Calculated properties

hexagonal gallium(II) sulfide
functional: r2SCAN+rVV10
highest phonon frequency: 377 cm-1
mean phonon frequency: 223 cm-1
Debye temperature of the mean phonon frequency: 428 K
widest phonon gap: 57 cm-1
zero point energy: 41.5 meV/atom
isochoric specific heat at 298 K: 0.438 J/(g K)
observed: Debye temperature 215 K (hexagonal)

CoMnSe2 (P-4m2)
functional: r2SCAN+rVV10
remark: may be too low, without LO-TO splitting
highest phonon frequency: 266 cm-1

Cu2AgCaF8 (I-4, #82)
functional: DFT-r2SCAN
remark: has imaginary modes; may be too low, without LO-TO splitting
highest phonon frequency: 537 cm-1

V2ZnTe2O10 (P-1, #2)
functional: DFT-r2SCAN
highest phonon frequency: 941 cm-1
highest longitudinal phonon frequency at gamma: 941 cm-1
mean phonon frequency: 375 cm-1
Debye temperature of the mean phonon frequency: 720 K
widest phonon gap: 11 cm-1
zero point energy: 69.8 meV/atom

ZnNa2GeO4 (Pc, #7)
functional: DFT-r2SCAN
highest phonon frequency: 796 cm-1
highest longitudinal phonon frequency at gamma: 796 cm-1
mean phonon frequency: 336 cm-1
Debye temperature of the mean phonon frequency: 644 K
widest phonon gap: 174 cm-1
zero point energy: 62.4 meV/atom

AuMg2Sr (Cmcm, #63)
functional: DFT-r2SCAN
highest phonon frequency: 246 cm-1
mean phonon frequency: 135 cm-1
Debye temperature of the mean phonon frequency: 260 K
widest phonon gap: 18 cm-1
zero point energy: 25.2 meV/atom
isochoric specific heat at 298 K: 0.287 J/(g K)

RhSrNaH6 (F-43m, #216)
functional: DFT-r2SCAN
highest phonon frequency: 1930 cm-1
mean phonon frequency: 772 cm-1
Debye temperature of the mean phonon frequency: 1481 K
widest phonon gap: 599 cm-1
zero point energy: 143.6 meV/atom
isochoric specific heat at 298 K: 0.507 J/(g K)

NbTlF6 (Fm-3m, #225)
functional: DFT-r2SCAN
remark: has imaginary modes
highest phonon frequency: 675 cm-1
highest longitudinal phonon frequency at gamma: 674 cm-1

AgFe(SeO4)2 (C2/m)
functional: r2SCAN+U
highest phonon frequency: 951 cm-1
mean phonon frequency: 373 cm-1
Debye temperature of the mean phonon frequency: 715 K
widest phonon gap: 250 cm-1
zero point energy: 69.3 meV/atom
isochoric specific heat at 298 K: 0.497 J/(g K)

MgZrPd2Sb2 (I-42d)
functional: DFT-r2SCAN
highest phonon frequency: 234 cm-1
highest longitudinal phonon frequency at gamma: 228 cm-1
mean phonon frequency: 154 cm-1
Debye temperature of the mean phonon frequency: 295 K
widest phonon gap: 10 cm-1
zero point energy: 28.6 meV/atom

Rb4SnO4 (P-1)
functional: DFT-r2SCAN
highest phonon frequency: 646 cm-1
highest longitudinal phonon frequency at gamma: 646 cm-1
mean phonon frequency: 204 cm-1
Debye temperature of the mean phonon frequency: 392 K
widest phonon gap: 242 cm-1
zero point energy: 38.0 meV/atom

Ta2MnS5 (Cmcm, #63)
functional: r2SCAN+rVV10
remark: has imaginary modes; may be too low, without LO-TO splitting
highest phonon frequency: 403 cm-1

TaIrMgO6 (P42nm, #102)
functional: DFT-r2SCAN
highest phonon frequency: 838 cm-1
mean phonon frequency: 385 cm-1
Debye temperature of the mean phonon frequency: 738 K
widest phonon gap: 56 cm-1
zero point energy: 71.5 meV/atom
isochoric specific heat at 298 K: 0.336 J/(g K)

C8H8Cl2CoN4 (I4122)
functional: r2SCAN+rVV10
highest phonon frequency: 3226 cm-1
mean phonon frequency: 1032 cm-1
Debye temperature of the mean phonon frequency: 1979 K
widest phonon gap: 1575 cm-1
zero point energy: 191.9 meV/atom
isochoric specific heat at 298 K: 0.831 J/(g K)

tetragonal Fe3B (I-4)
functional: DFT-r2SCAN
highest phonon frequency: 552 cm-1
mean phonon frequency: 286 cm-1
Debye temperature of the mean phonon frequency: 548 K
widest phonon gap: 75 cm-1
zero point energy: 53.2 meV/atom
isochoric specific heat at 298 K: 0.470 J/(g K)

MnInB2O6 (P-1, #2)
functional: r2SCAN+U
highest phonon frequency: 1390 cm-1
highest longitudinal phonon frequency at gamma: 1390 cm-1
mean phonon frequency: 533 cm-1
Debye temperature of the mean phonon frequency: 1023 K
widest phonon gap: 233 cm-1
zero point energy: 99.2 meV/atom